## otherwise Cl-covered Si(001)-2×1, reaction AsCl3(g) → AsCl2* + Cl* (dissociative adsorption) at the two atoms of one dimer (bare Si and bare Si), 2.36 nm² cell
r2SCAN+rVV10 results
ΔE_ZPE of the product state, referenced to the separated reactants: 0.05 eV

## α-cristobalite SiO2(101) with a single-silanol density of 4.9 nm⁻², reaction O-SiI3* + H → O-SiI2* + HI (ligand's removal by a hydrogen atom; following O-H* + SiI4 → O-SiI3* + HI; the grafted Si is bonded to one O of the surface), 1.63 nm² cell
r2SCAN+rVV10 results
ZPE contribution to ΔE_rxn (separated products relative to separated reactants): 0.11 eV

## bare Ir(111), reaction SiH4 → SiH3* + H* (dissociative adsorption), 1.02 nm² cell
r2SCAN+rVV10 results
remark: other bonds change too
ΔE_ZPE of the product state, referenced to the separated reactants: -0.03 eV

## hydroxylated α-Al2O3(0001) surface (15.3 bridging OH nm⁻²), reaction OH* + CF3COOH → O2CCF3* + H2O (surface group's replacement), 1.37 nm² cell
r2SCAN+rVV10 results
ZPE(separated products) − ZPE(separated reactants): -0.12 eV

## Cl/Si0.5Ge0.5(100)-(2×1) at a coverage of one Cl on each dimer atom, etch step (*Ge)SiCl3 → *GeCl + SiCl2(g) (SiCl2 leaving; once the site has reacted with 2 Cl2), at the Si that starts bonded to Cl at 2.07, Cl at 2.07, Cl at 2.08, Cl at 2.69 and Ge at 2.55 Å, whose 2.07 Å bond breaks, whose 2.55 Å bond breaks, 1.22 nm² cell
r2SCAN+rVV10 results
remark: includes the strain of a crowded layer; may include the relief of strain in an etched pit; one random arrangement of the alloy; other bonds change too
zero-point correction to the reaction energy (to the separated products): -0.05 eV

## (0001) face of beta-Si3N4 bearing 6.0 fluorine atoms and 6.0 NH groups per square nanometer, etch step (*N)2SiF2 + HF(g) → (*N)SiF3 + *NH (HF breaking the Si-N back bond; once the site has reacted with 1 HF; the site also has a dative bond to *NH2), 1.50 nm² cell
r2SCAN+rVV10 results
remark: other bonds change too
vibrational zero-point correction to the product energy with respect to the infinitely separated reactants: 0.09 eV

## bare amorphous InGaZnO4, reaction Hf(NMe2)3* → Hf(NMe2)2* + NMe2* (further dissociation; following Hf(NMe2)4 → Hf(NMe2)3* + NMe2*; the grafted Hf is bonded to two O of the surface), 1.16 nm² cell
r2SCAN+rVV10 results
remark: one patch of a glass that a learned potential made; other bonds change too; the initial surface has a lower form
ΔZPE of reaction: 0.02 eV

## Ru(0001) with its terrace covered by 4.0 F per nm², etch step *RuF3 + *F → RuF4(g) (the Ru is an adatom, and takes F from the terrace), 1.01 nm² cell
r2SCAN+rVV10 results
remark: the open-shell product is less sure
zero-point correction to the reaction energy to the separated products: -0.02 eV

## amorphous Ta2O5, reaction Ta-O + NH3 → Ta-NH2 + H-O of one molecule with one Ta-O bond, at one 1.92 Å bond picked for a low product, with the attacked Ta bonded to 5 O, and the leaving O to 2 Ta at an angle of 153° to the bond
r2SCAN+rVV10 results
remark: a learned potential made the glass; other bonds change too; the attacked bond doesn't fully break
ΔZPE of reaction (vs. free molecule + bare glass): 0.12 eV

## hydroxylated bixbyite Y2O3(111), OH_br density = 3.1 nm⁻² (br = bridging), reaction OH* + MeSO3H → O3SMe* + H2O (surface group's replacement), 1.94 nm² cell
r2SCAN+rVV10 results
remark: the product isn't quite the equation's
ZPE(separated products) − ZPE(separated reactants): -0.04 eV

## m-ZrO2(-111) fluorinated to 18.0 F per nm², ligand transfer F* + HBr → Br* + HF, which hands Br to a top Zr atom (originally bonded to 5 F and 3 O), 1.33 nm² cell
r2SCAN+rVV10 results
remark: the ligand ends on another atom; the starting site has a lower form; the surface is metastable, as it has a lower form
ZPVE correction to ΔE_rxn (separated products relative to separated reactants): 0.05 eV

## amorphous SiBCN (hydrogen content 8 at.%, cell composition Si28B24N54C8H10), reaction Si-C + H2O → Si-OH + H-C of one molecule with one Si-C bond, at one 2.01 Å bond picked as typical, with the attacked Si bonded to 2 N and 2 C, and the leaving C to 4 Si at angles of 91°, 115° and 117° to the bond
r2SCAN+rVV10 results
remark: the glass is a bond-switching model; other bonds change too; this glass's gap and easiest reactions may be those of defects
ΔZPE of reaction (vs. free molecule + bare glass): 0.15 eV